Simulation summary

the elementary step CH3OH* → CH3* + OH* over Ru(10-15) at a PhEt precoverage of 1.8 per nm² (1.69 nm² cell, PhEt: ethylbenzene) was studied in RPBE//rev-vdW-DF2 (remark: the clean surface was searched harder than the layer; only an estimate, as no saddle converged; the clean surface's cell may differ in width), where its TS energy shift, covered minus clean surface, gas-referenced equals 0.59 eV.
Within optB88-vdW//rev-vdW-DF2, the reaction Mo((CH3)3CN)2Cl2* → Mo((CH3)3CN)2Cl* + Cl* on Mo(110) precovered with 5.7 CH3 per nm² (lateral cell area: 1.75 nm²) (remark: the same calculation in rev-vdW-DF2 missed its lab check on clean surfaces' barriers; the saddle has no imaginary mode on a rigid slab; the clean surface's value is doubtful) is found to have a TS energy shift, covered minus clean surface, gas-referenced of 2.73 eV.